Calculated properties

compound & system & method & electron affinity χ [eV] \\
\hline
(11$\bar{2}$0) alpha-CoNaO$_{2}$ surface & 8.7 Å film & HSE06 & 2.37 \\